DFT results

Q: What does transition-state theory on HSE06-D3(BJ)//r²SCAN+rVV10 give for the reaction N-H* + Rh(acac)3 → N-Rh(acac)2* + Hacac (Rh(acac)3 = tris(acetylacetonato)rhodium) on a-Si$_{3}$N$_{4}$ surface bearing 4.3 NH$_{2}$ groups and 4.3 NH groups per nm² (in-plane cell area 2.33 nm², pressure of the gas 10 Pa) (remark: r2SCAN+rVV10 missed its lab check on sticking probabilities; a lower path may exist; its edge-sharing tetrahedra may be unusually reactive; one patch of a glass that a learned potential made; the slab has a lower form)?
A: The log10 of the net rate per site in s⁻¹ at 150 °C, for this reaction in the absence of competing ones is -9.6, the log10 of the net rate per site in s⁻¹ at 250 °C, for this reaction in the absence of competing ones is -8.4, the log10 of the net rate per site in s⁻¹ at 350 °C, for this reaction in the absence of competing ones is -7.5 and the log10 of the net rate per site in s⁻¹ at 450 °C, for this reaction in the absence of competing ones is -6.9.

Task: estimate the transition-state theory on r²SCAN+rVV10 result for the reaction [C4H9S]* + Si(OH)(OtBu)3 → OH* + [C4H9S]Si(OtBu)3 (Si(OH)(OtBu)3 = tris(tert-butoxy)(hydroxy)silane) at a full inhibitor layer of butanethiol (bound by BuSH → C4H9S* + ½ H2; 5.9 per nm²) on bare Mo(110) (1.54 nm² cell, gas at 10 Pa) (remark: not checked against measurements; a surface atom is drawn up, over an unknown barrier; an inhibitor lifts off the surface, over an unknown barrier; from a constrained structure, not a true saddle; the final products' energy is unknown; with estimated vibrations).
Answer: log10 of the net rate per site in s⁻¹ at 150 °C, for this reaction in the absence of competing ones -104.3, log10 of the net rate per site in s⁻¹ at 250 °C, for this reaction in the absence of competing ones -85.1 and log10 of the net rate per site in s⁻¹ at 350 °C, for this reaction in the absence of competing ones -72.0

Q: What does transition-state theory on optB88-vdW//r²SCAN+rVV10 give for the reaction ZrCp(NMe2)3 → Zr(C5H5)(NMe2)2* + NMe2* (ZrCp(NMe2)3 = (cyclopentadienyl)tris(dimethylamido)zirconium) on TiN(100) (clean surface) (in-plane cell area 1.16 nm², pressure of the gas 10 Pa) (remark: r2SCAN+rVV10 missed its lab check on sticking probabilities; a higher saddle may lie on the way; a structure isn't fully relaxed; crowded by its periodic images; the product can fall back, so it assumes a further step that takes 1 s)?
A: The log10 of the net rate per site in s⁻¹ at 150 °C, for this reaction in the absence of competing ones is 2.8, the log10 of the net rate per site in s⁻¹ at 250 °C, for this reaction in the absence of competing ones is 4.0, the log10 of the net rate per site in s⁻¹ at 350 °C, for this reaction in the absence of competing ones is 2.9 and the log10 of the net rate per site in s⁻¹ at 450 °C, for this reaction in the absence of competing ones is 0.1.

Q: What does transition-state theory on r²SCAN+rVV10 give for the reaction Mo(NtBu)2(NMe2)* + H2 → MoH(NtBu)(NHtBu)(NMe2)* (with further changes of bonds) on non-crystalline TiO$_{2}$ with 4.1 OH groups per square nanometre and Mo(=NtBu)2(NMe2) grafted onto O by dimethylamine elimination between Mo(=NtBu)2(NMe2)2 and a surface O-H group (in-plane cell area 1.46 nm², pressure of the gas 10 Pa) (remark: not checked against measurements; one patch of a glass that a learned potential made; other bonds change too; the precursor's own reaction is doubtful; the product can fall back, so it assumes a further step that takes 1 s; with estimated vibrations)?
A: The log10 of the net rate per site in s⁻¹ at 150 °C, for this reaction in the absence of competing ones is -3.3, the log10 of the net rate per site in s⁻¹ at 250 °C, for this reaction in the absence of competing ones is -3.2, the log10 of the net rate per site in s⁻¹ at 350 °C, for this reaction in the absence of competing ones is -4.6 and the log10 of the net rate per site in s⁻¹ at 450 °C, for this reaction in the absence of competing ones is -5.6.

Q: What does transition-state theory on optB88-vdW//r²SCAN+rVV10 give for the reaction O-H* + MoO2Cl2 → O-MoO2Cl* + HCl at a full inhibitor layer of bis(dimethylamino)dimethylsilane (bound by SiMe2(NMe2)2 + H* → SiC4H12N* + C2H7N; 2.0 per nm²), less one molecule per cell, on amorphous MoO$_{3}$ slab with a surface OH density of 4.1 per nm², modeling the native oxide on molybdenum (in-plane cell area 1.46 nm², pressure of the gas 10 Pa) (remark: not checked against measurements; one patch of a glass that a learned potential made; with estimated vibrations)?
A: The log10 of the net rate per site in s⁻¹ at 250 °C, for this reaction in the absence of competing ones is 3.2, the log10 of the net rate per site in s⁻¹ at 400 °C, for this reaction in the absence of competing ones is 2.4 and the log10 of the net rate per site in s⁻¹ at 550 °C, for this reaction in the absence of competing ones is 1.9.

Q: What does transition-state theory on optB88-vdW//r²SCAN+rVV10 give for the reaction O-H* + Hf(NMe2)4 → O-Hf(NMe2)3* + HNMe2 (Hf(NMe2)4 = tetrakis(dimethylamido)hafnium) at a full inhibitor layer of FC6H4NH2 (bound by FC6H4NH2 + OH* → C6H5NF* + H2O; 3.3 per nm²), less one molecule per cell, on amorphous HfO$_{2}$ with 6.7×10¹⁴ OH/cm² (in-plane cell area 1.19 nm², pressure of the gas 10 Pa) (remark: not checked against measurements; one patch of a glass that a learned potential made; with estimated vibrations)?
A: The log10 of the net rate per site in s⁻¹ at 150 °C, for this reaction in the absence of competing ones is 1.4, the log10 of the net rate per site in s⁻¹ at 250 °C, for this reaction in the absence of competing ones is 0.5 and the log10 of the net rate per site in s⁻¹ at 350 °C, for this reaction in the absence of competing ones is -0.5.

Q: What does transition-state theory on optB88-vdW//r²SCAN+rVV10 give for the reaction [C8H17O3P]H* + HfCp(NMe2)3 → [C8H17O3P]Hf(C5H5)(NMe2)2* + HNMe2 (HfCp(NMe2)3 = (cyclopentadienyl)tris(dimethylamido)hafnium) at a full inhibitor layer of octylphosphonic acid (bound by OctPO3H2 → PC8H18O3* + ½ H2; 5.7 per nm²), less one molecule per cell, on bare Ru(0001) surface (in-plane cell area 1.57 nm², pressure of the gas 10 Pa) (remark: not checked against measurements; from a constrained structure, not a true saddle; the final products' energy is unknown; the reference layer relaxed to a lower form; with estimated vibrations)?
A: The log10 of the net rate per site in s⁻¹ at 150 °C, for this reaction in the absence of competing ones is -79.1, the log10 of the net rate per site in s⁻¹ at 250 °C, for this reaction in the absence of competing ones is -65.3 and the log10 of the net rate per site in s⁻¹ at 350 °C, for this reaction in the absence of competing ones is -55.9.

Task: estimate the transition-state theory on r²SCAN+rVV10 result for the reaction O-H* + Ru(EtCp)2 → O-Ru(EtCp)* + EtCpH (Ru(EtCp)2 = bis(ethylcyclopentadienyl)ruthenium) at a full inhibitor layer of trimethoxy(phenyl)silane (bound by SiPh(OMe)3 + H* → SiC8H11O2* + CH4O; 2.1 per nm²), less one molecule per cell, on amorphous SiO$_{2}$ with 4.1×10¹⁴ OH/cm² (in-plane cell area 1.45 nm², pressure of the gas 10 Pa) (remark: not checked against measurements; one patch of a glass that a learned potential made; the product can fall back, so it assumes a further step that takes 1 s; the reference layer relaxed to a lower form; the slab has a lower form; with estimated vibrations).
Answer: log10 of the net rate per site in s⁻¹ at 250 °C, for this reaction in the absence of competing ones -15.4 and log10 of the net rate per site in s⁻¹ at 350 °C, for this reaction in the absence of competing ones -12.2

Task: estimate the transition-state theory on r²SCAN+rVV10 result for the reaction Ru(EtCp)(dmpd) → C14H19Ru* + H* (by C-H scission; Ru(EtCp)(dmpd) = (2,4-dimethylpentadienyl)(ethylcyclopentadienyl)ruthenium) at a full inhibitor layer of aniline (bound by aniline → C6H6N* + ½ H2; 5.4 per nm²), less one molecule per cell, on bare Cu(111) (1.48 nm² cell, gas at 10 Pa) (remark: not checked against measurements; a structure isn't fully relaxed; a surface atom is drawn up, over an unknown barrier; from a constrained structure, not a true saddle; the final products' energy is unknown; with estimated vibrations).
Answer: log10 of the net rate per site in s⁻¹ at 150 °C, for this reaction in the absence of competing ones -32.7, log10 of the net rate per site in s⁻¹ at 250 °C, for this reaction in the absence of competing ones -26.7 and log10 of the net rate per site in s⁻¹ at 350 °C, for this reaction in the absence of competing ones -22.5

Q: What does transition-state theory on rev-vdW-DF2//r²SCAN+rVV10 give for the reaction ZrCp(NMe2)3 → C11H22N3Zr* + H* (by C-H scission; ZrCp(NMe2)3 = (cyclopentadienyl)tris(dimethylamido)zirconium) at a full inhibitor layer of butanethiol (bound by BuSH → C4H9S* + ½ H2; 6.1 per nm²), less one molecule per cell, on bare W(110) surface (in-plane cell area 1.48 nm², pressure of the gas 10 Pa) (remark: not checked against measurements; from a constrained structure, not a true saddle; the final products' energy is unknown; the reference layer relaxed to a lower form; with estimated vibrations)?
A: The log10 of the net rate per site in s⁻¹ at 150 °C, for this reaction in the absence of competing ones is -62.2, the log10 of the net rate per site in s⁻¹ at 250 °C, for this reaction in the absence of competing ones is -51.7 and the log10 of the net rate per site in s⁻¹ at 350 °C, for this reaction in the absence of competing ones is -44.5.

Q: What does transition-state theory on rev-vdW-DF2//r²SCAN+rVV10 give for the reaction Ru(C6H6)(chd) → C12H13Ru* + H* (by C-H scission; Ru(C6H6)(chd) = (benzene)(1,3-cyclohexadiene)ruthenium) on bare C54-TiSi$_{2}$(001) slab (in-plane cell area 1.57 nm², pressure of the gas 10 Pa) (remark: this method missed its lab check on sticking probabilities; a higher saddle may lie on the way; assumes that the H is carried off; the adsorbed molecule has a nearly broken bond; the slab has a lower form)?
A: The log10 of the net rate per site in s⁻¹ at 150 °C, for this reaction in the absence of competing ones is 4.2, the log10 of the net rate per site in s⁻¹ at 250 °C, for this reaction in the absence of competing ones is 4.2, the log10 of the net rate per site in s⁻¹ at 350 °C, for this reaction in the absence of competing ones is 4.1 and the log10 of the net rate per site in s⁻¹ at 450 °C, for this reaction in the absence of competing ones is 4.1.

Q: What does transition-state theory on r²SCAN+rVV10 give for the reaction O-H* + Ru(tmm)(CO)3 → O-Ru(CO)3(tmm·H)* (Ru(tmm)(CO)3 = tricarbonyl(trimethylenemethane)ruthenium) on dimerized Si(100)-(2×1) slab bearing one OH per dimer along one side of the row and one H per dimer along the other (in-plane cell area 1.18 nm², pressure of the gas 10 Pa) (remark: this method missed its lab check on sticking probabilities; the product can fall back, so it assumes a further step that takes 1 s)?
A: The log10 of the net rate per site in s⁻¹ at 150 °C, for this reaction in the absence of competing ones is -8.2, the log10 of the net rate per site in s⁻¹ at 250 °C, for this reaction in the absence of competing ones is -9.2, the log10 of the net rate per site in s⁻¹ at 350 °C, for this reaction in the absence of competing ones is -10.0 and the log10 of the net rate per site in s⁻¹ at 450 °C, for this reaction in the absence of competing ones is -10.5.